With r²SCAN with HSE06 band edges, we obtain for Ga at the Sn position in Al2 Ca2 O9 Sn2 (Pbcn) an unpaired electron count at charge +2 of 1, an unpaired electron count at charge +1 of 0.00, an unpaired electron count at charge 0 of 1 and an unpaired electron count at charge -1 of 0.00.